Calculated properties

NiAl in Pm-3m, under a constant hydrostatic tension of 2 GPa, in tension along [100], other stresses relaxed, stress and strain counted from the hydrostatic state | r²SCAN (remark: past the first instability in r2SCAN) | volume strain εV in tension at ε = 40% 12.1 % | volume strain εV in tension at ε = 42.5% 13.7 % | volume strain εV in tension at ε = 45% 15.4 % | volume strain εV in tension at ε = 47.5% 17.0 % | volume strain εV in tension at ε = 50% 18.8 % | volume strain εV in tension at ε = 52.5% 20.6 %
Co in P6_3/mmc, hexagonal, tensile loading in the [2-1-13] direction, uniaxial stress state | GGA-PBEsol (remark: past the first instability in PBEsol) | volume strain εV in tension at ε = 8.8% 3.8 % | volume strain εV in tension at ε = 10% 4.2 % | volume strain εV in tension at ε = 10.6% 4.3 % | volume strain εV in tension at ε = 11.2% 4.4 % | volume strain εV in tension at ε = 11.9% 4.5 % | volume strain εV in tension at ε = 12.5% 4.4 %
NiAl3 in Pnma, orthorhombic, Fe3C type, c < a < b setting, pulled along [100] with all other stress components zero | r²SCAN | volume strain εV in tension at ε = 15% 6.3 %
CoSi2 in Fm-3m, cubic, CaF2-type, under pure shear stress on (110) along [001] | r²SCAN | ΔV/V0 at shear strain γ = 1.4% 0.0 % | ΔV/V0 at shear strain γ = 3.5% 0.0 % | ΔV/V0 at shear strain γ = 7% 0.1 % | ΔV/V0 at shear strain γ = 10.5% 0.2 %
AlAs in F-43m, cubic, under (111)[-1-12] shear, all other stress components relaxed | r²SCAN | ΔV/V0 at shear strain γ = 1.4% 0.0 % | ΔV/V0 at shear strain γ = 3.5% 0.0 % | ΔV/V0 at shear strain γ = 7% -0.1 % | ΔV/V0 at shear strain γ = 10.5% -0.2 % | ΔV/V0 at shear strain γ = 14% -0.4 % | ΔV/V0 at shear strain γ = 17.5% -0.6 %
Cu in Fm-3m, cubic, periodically ordered alloy containing 1 Ta_Cu per 16 Cu lattice sites, neutral Im-3m Cu15Ta cell, [110] uniaxial tensile loading, all other stresses relaxed to zero | r²SCAN | volume strain εV in tension at ε = 1% 0.3 % | volume strain εV in tension at ε = 2.5% 0.6 % | volume strain εV in tension at ε = 5% 1.0 % | volume strain εV in tension at ε = 6.2% 1.1 % | volume strain εV in tension at ε = 7.5% 1.2 %
Pd2Al3 in P-3m1, trigonal, D5₁₃ lattice, pulled along [2-1-10], other five stress components held at zero | r²SCAN (remark: past the first instability in r2SCAN) | volume strain εV in tension at ε = 15% 8.9 % | volume strain εV in tension at ε = 17.5% 10.6 % | volume strain εV in tension at ε = 20% 12.3 % | volume strain εV in tension at ε = 22.5% 13.9 % | volume strain εV in tension at ε = 25% 15.8 % | volume strain εV in tension at ε = 27.5% 17.6 %
TiB2 in P6/mmm, hexagonal, structure type AlB2, tensile axis ∥ [10-10], other σij = 0 | r²SCAN | volume strain εV in tension at ε = 1% 0.7 % | volume strain εV in tension at ε = 2.5% 1.8 % | volume strain εV in tension at ε = 5% 3.7 % | volume strain εV in tension at ε = 7.5% 5.6 % | volume strain εV in tension at ε = 10% 7.4 % | volume strain εV in tension at ε = 12.5% 9.1 %
VN in Fm-3m, cubic, tensile loading in the [110] direction, uniaxial stress state | r²SCAN (remark: in r2SCAN the structure is unstable, or nearly so, even before it's strained) | volume strain εV in tension at ε = 30% 13.2 % | volume strain εV in tension at ε = 32.5% 15.0 % | volume strain εV in tension at ε = 35% 17.0 % | volume strain εV in tension at ε = 37.5% 18.9 % | volume strain εV in tension at ε = 40% 20.9 % | volume strain εV in tension at ε = 42.5% 22.9 %
Ge in Fd-3m, cubic, periodically ordered alloy containing 1 As_Ge per 16 Ge lattice sites, neutral Ge15As supercell, space group F-43m, uniaxial tension along [111], all other stress components relaxed | r²SCAN | volume strain εV in tension at ε = 1% 0.5 % | volume strain εV in tension at ε = 2.5% 1.4 % | volume strain εV in tension at ε = 5% 3.0 % | volume strain εV in tension at ε = 7.5% 4.9 % | volume strain εV in tension at ε = 10% 6.7 % | volume strain εV in tension at ε = 12.5% 8.7 %
TiAl in P4/mmm, L10 structure, in uniaxial strain normal to (001), lateral lattice held | r²SCAN (remark: run without spin, though a magnetic state lies lower at the highest stress; past the first instability in r2SCAN) | volume strain εV in tension at ε = 24% 24.0 % | volume strain εV in tension at ε = 27% 27.0 % | volume strain εV in tension at ε = 30% 30.0 % | volume strain εV in tension at ε = 33% 33.0 % | volume strain εV in tension at ε = 36% 36.0 % | volume strain εV in tension at ε = 39% 39.0 %
Mo in Im-3m, ordered alloy with La on 1 of 16 Mo sites, neutral Mo15La cell of symmetry Pm-3m, in tension along [100], other stresses relaxed | r²SCAN | volume strain εV in tension at ε = 1% 0.5 % | volume strain εV in tension at ε = 2.5% 1.3 % | volume strain εV in tension at ε = 5% 2.7 % | volume strain εV in tension at ε = 7.5% 3.9 % | volume strain εV in tension at ε = 8.8% 4.5 % | volume strain εV in tension at ε = 10% 5.0 %
PtAl2 in Fm-3m, cubic, C1 structure, uniaxially strained normal to (100) with the lateral cell frozen | r²SCAN (remark: past the first instability in r2SCAN) | volume strain εV in tension at ε = 27% 27.0 % | volume strain εV in tension at ε = 30% 30.0 % | volume strain εV in tension at ε = 33% 33.0 % | volume strain εV in tension at ε = 36% 36.0 % | volume strain εV in tension at ε = 39% 39.0 % | volume strain εV in tension at ε = 42% 42.0 %
TiO2 in P4_2/mnm, tetragonal, rutile-type structure, shear on (001) along [010], other stresses relaxed | r²SCAN (remark: past the first instability in r2SCAN) | ΔV/V0 at shear strain γ = 3.5% 0.0 % | ΔV/V0 at shear strain γ = 7% 0.0 % | ΔV/V0 at shear strain γ = 10.5% -0.1 % | ΔV/V0 at shear strain γ = 14% -0.3 % | ΔV/V0 at shear strain γ = 17.5% -0.6 % | ΔV/V0 at shear strain γ = 21% -1.1 %
ZrC in Fm-3m, cubic, under (001)[110] shear, all other stress components relaxed | r²SCAN | ΔV/V0 at shear strain γ = 1.4% 0.0 % | ΔV/V0 at shear strain γ = 3.5% 0.0 % | ΔV/V0 at shear strain γ = 7% 0.0 % | ΔV/V0 at shear strain γ = 10.5% -0.1 % | ΔV/V0 at shear strain γ = 14% -0.1 % | ΔV/V0 at shear strain γ = 17.5% -0.1 %
Si in Fd-3m, cubic, periodically ordered alloy containing 1 S_Si per 16 Si lattice sites, neutral Si15S supercell, space group R3m, uniaxial tension along [111], all other stress components relaxed | r²SCAN (remark: the cell distorts with no load, and only one orientation of that was followed; a metastable form, as the cell has a lower one with no load) | volume strain εV in tension at ε = 1% 0.6 % | volume strain εV in tension at ε = 2.5% 1.6 % | volume strain εV in tension at ε = 5% 3.2 % | volume strain εV in tension at ε = 7.5% 4.8 % | volume strain εV in tension at ε = 10% 6.6 % | volume strain εV in tension at ε = 12.5% 8.5 %